DFT results

| compound | space group | system | method | result |
|---|---|---|---|---|
| TiTa2Ru5Al2 | P4/mmm, #123 | - | r2SCAN meta-GGA | lattice parameter a 3.091 Å; c-axis lattice parameter 15.24 Å; density 11.05 g/cm³; mean NN distance 2.629 Å; shortest interatomic distance 2.582 Å |
| PtS2 | - | ultrathin sheet | HSE06 hybrid DFT | lattice parameter a 3.520 Å; z_max − z_min of the atomic positions 2.450 Å |